Calculated properties

GGA-PBEsol predicts that a Te-on-I substitution in Li₃ClI₂ (Imm2, no. 44) (1 in 10) has a ΔE_sub of 2.54 eV.
SevenNet-0 (machine-learned potential) gives Nb substituting for Zn (site 2 of 4) in 8H-ZnS (P63mc) (1 in 24) a ΔE_sub of 1.87 eV.
r2SCAN+rVV10 gives a Te-on-P substitution in In₃NP₂ (I4̄m2, no. 119) (1 in 10) a ΔE_sub of 0.57 eV.
PET-OMat-S (machine-learned potential) predicts that a Hf-on-Ta substitution (site 1 of 2) in Ta₄SnC₂As (P6̄m2, no. 187) (1 in 16) has a ΔE_sub of -0.89 eV.
PET-OMat-S (machine-learned potential) gives a Ge-on-Al substitution in HfZrInAl (P4mm, no. 99) (1 in 8) a ΔE_sub of -0.24 eV.
r²SCAN gives an As-on-Ge substitution in SiGe (Pnnm, no. 58) (1 in 16) a ΔE_sub of 0.69 eV.
GGA-PBEsol gives an Ir-on-Si substitution (4-fold site) in BaSi₄O₉ (P6̄c2, no. 188) (1 in 8) a ΔE_sub of 8.73 eV.
GAM gives a Pt-on-Fe substitution (site 1 of 4) in Sc₃Fe₈Ga (Cm, no. 8) (1 in 24) (remark: doubtful: it includes the strain energy of another functional's geometry) a ΔE_sub of -1.31 eV.
GGA-PBEsol gives a Cd-on-Ti substitution in TiPd₂ (I4/mmm, no. 139) (1 in 9) a ΔE_sub of 1.27 eV.
GGA-PBEsol gives N substituting for C in Si2C (I41/amd) (1 in 10) a ΔE_sub of -0.06 eV.
GAM predicts that a Fe-on-Cu substitution (site 2 of 2) in Ni₂Ag₂Cu₂Al₉ (P3m1, no. 156) (1 in 6) (remark: doubtful: it includes the strain energy of another functional's geometry) has a ΔE_sub of -0.25 eV.
r2SCAN-L predicts that Ge substituting for Mg in AlB2-type MgB2 (P6/mmm) (1 in 8) has a ΔE_sub of 2.47 eV.
OFR2 gives a Sb-on-Ge substitution (3-fold site) in ZrGe₂N₄ (R3m, no. 160) (1 in 8) (remark: doubtful: it includes the strain energy of another functional's geometry) a ΔE_sub of 1.41 eV.
r²SCAN predicts that Ca substituting for Li in ferroelectric LiNbO3 (R3c) (1 in 8) (remark: doubtful) has a ΔE_sub of -0.71 eV.
r²SCAN predicts that Cu substituting for Ni (next to 4 Mo and 8 Pt) in MoPt4Ni3 (C2/m) (1 in 12) has a ΔE_sub of 0.22 eV.
r2SCAN+SOC predicts that a P-on-Te substitution (site 1 of 2) in Y₈GaTe₄S₃ (R3̄m, no. 166) (1 in 8) (remark: doubtful: it includes the strain energy of another functional's geometry) has a ΔE_sub of -0.38 eV.
r²SCAN gives a Zn-on-Ga substitution (site 2 of 8) in Ga₈PAs₇ (Cm, no. 8) (1 in 16) a ΔE_sub of 0.79 eV.
r²SCAN predicts that Cr substituting for Nb in Sr2AlNbO6 (Fm-3m) (1 in 4) (remark: doubtful) has a ΔE_sub of 4.92 eV.
r²SCAN predicts that a Li-on-Ag substitution in SrAgZn₂In (C2, no. 5) (1 in 5) has a ΔE_sub of 0.21 eV.
HSE gives a Sb-on-Mg substitution in MgCuSnS₄ (Imma, no. 74) (1 in 4) (remark: doubtful: it includes the strain energy of another functional's geometry) a ΔE_sub of -0.33 eV.
SevenNet-0+D3(BJ) (machine-learned potential) gives a Br-on-Cl substitution (site 2 of 3) in La₂H₂Cl₃I (P3m1, no. 156) (1 in 12) a ΔE_sub of 0.41 eV.
r²SCAN predicts that a Cu-on-Ta substitution in 2H-tantalum diselenide (1 in 8) (remark: doubtful: it includes the strain energy of another functional's geometry) has a ΔE_sub of 3.03 eV.
GGA-PBEsol predicts that a Sn-on-In substitution in LiCuIn₂Se₄ (I4̄2m, no. 121) (1 in 8) has a ΔE_sub of 0.91 eV.
HSE06+D3(BJ) gives a Bi-on-Hf substitution in HfAt₄ (P1̄, no. 2) (1 in 6) (remark: doubtful: it includes the strain energy of another functional's geometry) a ΔE_sub of 3.21 eV.